NiMnSc2O6 (space group P2_1/c), (010) surface plane, film 5.3 angstroms in thickness by PBEsol (remark: not the ground state) => γ_surf 1.56 J/m2
Ta2CN (space group Cmc2_1), (110) surface plane, film 4.1 angstroms in thickness by rev-vdW-DF2 (remark: doubtful: it includes the strain energy of another functional's geometry) => γ_surf 3.03 J/m2
BiPd2Ca2 (space group C2/c), (100) surface plane, film 14.6 angstroms in thickness by r2SCAN+SOC (remark: doubtful: it includes the strain energy of another functional's geometry) => γ_surf 0.81 J/m2
Ba2ScO4 (space group I4/mmm), (001) surface, 6.6 Å film by OFR2 (remark: doubtful: it includes the strain energy of another functional's geometry) => γ_surf 0.58 J/m2
SnInCu (space group P4/nmm), (100) surface plane, film 6.7 angstroms in thickness by r²SCAN => γ_surf 0.65 J/m2
Ag5Se (space group P-62m), (10-10) surface plane, film 8.7 angstroms in thickness by AM05 (remark: doubtful: it includes the strain energy of another functional's geometry) => γ_surf 1.07 J/m2
AlSc5N6 (space group Cmmm), (010) surface plane, film 13.2 angstroms in thickness by HSE06 => γ_surf 1.14 J/m2
HgLi2SiSe4 (space group I-42m), (100) surface plane, film 8.6 angstroms in thickness by LDA (remark: doubtful: it includes the strain energy of another functional's geometry) => γ_surf 0.68 J/m2
AgAuCa4N2 (space group Amm2), (010) surface plane, film 5.3 angstroms in thickness by SevenNet-l3i5+D3(BJ) (machine-learned potential) => γ_surf 1.24 J/m2
CuGeNO (space group Pmc21), (010) surface, 6.7 Å film by HSE06 => γ_surf 1.22 J/m2
SrBa2SeO6 (space group Fm-3m), (110) surface plane, film 8.8 angstroms in thickness by BLYP (remark: doubtful: it includes the strain energy of another functional's geometry) => γ_surf 1.10 J/m2
AlNbC2 (space group R-3m), (11-20) surface, 7.8 Å film by PBEsol => γ_surf 3.00 J/m2
AlB2-type magnesium diboride (space group P6/mmm), (10-11) surface plane, film 6.3 angstroms in thickness by LDA (remark: doubtful: it includes the strain energy of another functional's geometry) => γ_surf 2.34 J/m2
Pt5PdCu4 (space group P4/mmm), (110) surface, 7.7 Å film by r²SCAN => γ_surf 1.95 J/m2
In2Rb2As2O (space group C2/m), (010) surface plane, film 4.3 angstroms in thickness by HSE06 => γ_surf 0.43 J/m2
Rb2AgPS4 (space group P-1), (001) surface, 10.1 Å film by r²SCAN => γ_surf 0.17 J/m2